First-principles data

With HSE06 on r²SCAN geometries, we obtain for an O atom (bonded to 1 Ga and 3 Zn; 4.00 Å from the defect) at an O vacancy holding two H (charge 0; as two H on metals; the missing O was bonded to 2 In and 1 Zn; nearest metals In at 2.0 Å, Zn at 2.1 Å, In at 2.1 Å, Zn at 3.6 Å and Zn at 3.6 Å) in amorphous InGaZnO4 of low density (5.53 g/cm³) (remark: such values missed their lab check; a learned potential made the glass) a C_Q(¹⁷O) of 2.93 MHz.